Computed values

formula; symmetry; system; functional; remark; result
zinc-blende SiGe; F-43m; interstitial Cu, an ordered alloy, charge 0, spin 1/2, about Td symmetry, nucleus: Ge with 4 Si at 2.40 to 2.41 Å, 4.86 Å from the atom with the most spin, mean of 4 alike; DD-PBE0 on HSE06 geometries; "probably depends on the cell's size; the isotropic part lacks core polarization"; "isotropic hyperfine coupling A_iso of the ⁷³Ge nucleus -31.6 MHz; ⁷³Ge anisotropic hf coupling A_aniso (A∥ = A_iso + 2A_aniso) -0.86 MHz"
rutile (TiO₂); -; palladium interstitial; HSE06; "a further charge may be stable; a lower state may be missing; this method missed its lab check"; "maximum stable charge state 4 e; lowest charge state that is stable 0.00 e"
TaC; #225; aluminum interstitial; r²SCAN; not checked against measurements; solution energy of Al relative to bulk Al 8.10 eV
ion-pair production in the gas phase (e + BBr₂I → BBrI⁺ + Br⁻ + e); -; -; PBE0-D3(BJ)//ωB97X-D3(BJ); not checked against measurements; 0 K thermochemical threshold energy 7.93 eV